Within RPBE//rev-vdW-DF2, the reaction CH3CCHCCH* → CH2CCHCCH* + H* on Mo(321) is found to have an E_a from the adsorbed reactant of 0.53 eV.
Within rev-vdW-DF2, SiHI2_ads → SiI2_ads + H_ads on silicon-terminated CoSi2(111) (remark: this method missed its lab check) is found to have an E_a from the adsorbed reactant of 0.33 eV.
the surface reaction SiIN(CH3)2(ad) → N(CH3)2(ad) + SiI(ad) on Si-terminated TiSi2(021) (C49 phase, axis order a < c < b) was studied in optB88-vdW//rev-vdW-DF2 (remark: the same calculation in rev-vdW-DF2 missed its lab check), where its E_a from the adsorbed reactant equals 0.32 eV.
the reaction Al(CH3CH(CH2)CH3)(EtCp)* → Al(CH3CH(CH2)CH3)* + (EtCp)* on Al-terminated RuAl(100) was studied in rev-vdW-DF2 (remark: this method missed its lab check), where its E_a from the adsorbed reactant equals 0.92 eV.
Within rev-vdW-DF2, dissociation of surface-bound cyclo[CH(SiI)CHCHCHCH] into cyclo[CH(Si)CHCHCHCH]* and I* on TaSi2(10-12) terminated by Si (remark: this method missed its lab check; the barrier may be too low, as DFT didn't follow the whole path) is found to have an E_a from the adsorbed reactant of 0.10 eV.
Within optB88-vdW//rev-vdW-DF2, the reaction CH3CH(CH3)NCHCNC(CH2)CH3* → CH3CH(CH3)NCHCNC(CH2)CH2* + H* on Ni(111) (remark: the same calculation in rev-vdW-DF2 missed its lab check) is found to have an E_a from the adsorbed reactant of 0.58 eV.
the dissociation step *CH3N(CH2)CH2CHN(CH2)CH3 → *CH3NCH2CHN(CH2)CH3 + *CH2 on the (100) facet of CoSi terminated by both Co and Si was studied in RPBE//rev-vdW-DF2, where its E_a from the adsorbed reactant equals 1.03 eV.
Within optB88-vdW//rev-vdW-DF2, the surface reaction SiBrI(a) → SiBr(a) + I(a) on the Si termination of hexagonal MoSi2(10-11) (remark: the same calculation in rev-vdW-DF2 missed its lab check; the surface itself rearranges; the saddle has no imaginary mode on a rigid slab; the barrier may be too low, as DFT didn't follow the whole path) is found to have an E_a from the adsorbed reactant of 0.37 eV.
the step Al(acac)(CH3)2_ads → Al(CH3)2_ads + acac_ads on the Al/Rh-terminated RhAl(110) slab (acac: acetylacetonate) was studied in r²SCAN+rVV10//rev-vdW-DF2 (remark: the same calculation in rev-vdW-DF2 missed its lab check; only an estimate, as no saddle converged), where its E_a from the adsorbed reactant equals 1.31 eV and its E_a,app (from the gas-phase reactant) equals -0.54 eV.
Within rev-vdW-DF2, the splitting of surface-bound HCl into adsorbed chlorine and hydrogen atoms on W(110) (remark: this method missed its lab check; the saddle is mainly another motion than the bond's breaking) is found to have an E_a from the adsorbed reactant of 0.01 eV and an E_a,app (from the gas-phase reactant) of -0.34 eV.
CH3CHCH2* dissociation to CH3CCH2* + H* over ε-TaN(10-11) with N termination was studied in r²SCAN+rVV10//rev-vdW-DF2 (remark: the same calculation in rev-vdW-DF2 missed its lab check), where its E_a from the adsorbed reactant equals 0.90 eV and its E_a,app (from the gas-phase reactant) equals -1.49 eV.
the reaction AlBrCl* → AlBr* + Cl* on Al-terminated Al3Ta(110) was studied in RPBE//rev-vdW-DF2, where its E_a from the adsorbed reactant equals 0.50 eV.
the reaction Rh(EtCp)(chd)* → Rh(cyclo[C(CHCH3)CHCHCHCH])(chd)* + H* on Rh(111) precovered with 10.2 H per nm² (1.57 nm² cell, chd: 1,3-cyclohexadiene) was studied in r²SCAN+rVV10//rev-vdW-DF2 (remark: the same calculation in rev-vdW-DF2 missed its lab check on clean surfaces' barriers; the slab's lower magnetic state isn't used), where its E_a from the adsorbed reactant equals 0.21 eV and its ΔE_TS relative to the clean surface (gas-phase reference for both) equals 0.16 eV.
Within r²SCAN+rVV10//rev-vdW-DF2, the reaction RuO(PhEt)* → RuO* + PhEt* on Ru(0001) (PhEt: ethylbenzene) (remark: the same calculation in rev-vdW-DF2 missed its lab check; DFT didn't follow the whole path; an earlier saddle may be higher) is found to have an E_a from the adsorbed reactant of 0.71 eV.
the reaction Cu(hfac)2* → Cu(hfac)* + hfac* on Al-terminated θ-CuAl2(001) precovered with 2.7 CH3 per nm² (1.83 nm² cell, hfac: hexafluoroacetylacetonate) was studied in rev-vdW-DF2 (remark: this method missed its lab check on clean surfaces' barriers; the surface itself rearranges; it may split as it lands; the saddle has no imaginary mode on a rigid slab), where its E_a from the adsorbed reactant equals 0.09 eV.
Within RPBE//rev-vdW-DF2, the reaction CH3CN* → CH2CN* + H* on Co(0001) is found to have an E_a from the adsorbed reactant of 1.07 eV and an E_a,app (from the gas-phase reactant) of 0.36 eV.
the reaction Ni(Cp)* → Ni(cyclo[CCHCHCHCH])* + H* on Ni/Si-terminated NiSi(010) (axes b < a < c) was studied in RPBE//rev-vdW-DF2, where its E_a from the adsorbed reactant equals 1.37 eV.
Within r²SCAN+rVV10//rev-vdW-DF2, the reaction NiCl2* → NiCl* + Cl* on Si-terminated NiSi2(111) (remark: the same calculation in rev-vdW-DF2 missed its lab check; it probably has a faster way to split; the top lies below the separated reactants or products) is found to have an E_a from the adsorbed reactant of -0.07 eV and an E_a,app (from the gas-phase reactant) of -2.84 eV.
Within optB88-vdW//rev-vdW-DF2, the reaction NH3* → NH2* + H* on Ir(111) precovered with 1.2 (EtCp) per nm² (1.61 nm² cell) (remark: the same calculation in rev-vdW-DF2 missed its lab check on clean surfaces' barriers) is found to have an E_a from the adsorbed reactant of 1.21 eV and a transition-state energy relative to the separately adsorbed products of 0.74 eV.
SiI4* -> SiI3* + I* on δ-Ni2Si(100) with Ni termination, in the b < a < c setting was studied in rev-vdW-DF2 (remark: this method missed its lab check; the saddle has no imaginary mode on a rigid slab; the barrier may be too low, as DFT didn't follow the whole path; it probably has a faster way to split; the saddle is mainly another motion than the bond's breaking), where its E_a from the adsorbed reactant equals 0.01 eV and its E_a,app (from the gas-phase reactant) equals -1.99 eV.
the step c-[CH(SiI3)CHCHCHCH](ad) → c-[CH(SiI2)CHCHCHCH](ad) + I(ad) on the Si-terminated (011) facet of MnP-structured RhSi (b < a < c) was studied in rev-vdW-DF2 (remark: this method missed its lab check; the barrier may be too low, as DFT didn't follow the whole path), where its E_a from the adsorbed reactant equals 0.60 eV and its E_a,app (from the gas-phase reactant) equals -1.31 eV.
Within RPBE//rev-vdW-DF2, the elementary step Mo(NH2)F* → Mo(NH)F* + H* on β-Mo2N(001) (Mo/N termination) (remark: the program warned about an electronic state) is found to have an E_a from the adsorbed reactant of 1.17 eV.
the decomposition of chemisorbed or physisorbed Ti(NH)Cl4 to surface-bound Ti(NH)Cl3 and Cl on N/Ti-terminated TiN(100) was studied in r²SCAN+rVV10//rev-vdW-DF2 (remark: the same calculation in rev-vdW-DF2 missed its lab check), where its E_a from the adsorbed reactant equals 0.56 eV.
the decomposition of chemisorbed or physisorbed CHNH to surface-bound HCN and H on Al/Co-terminated CoAl(110) was studied in rev-vdW-DF2 (remark: this method missed its lab check), where its E_a from the adsorbed reactant equals 1.30 eV.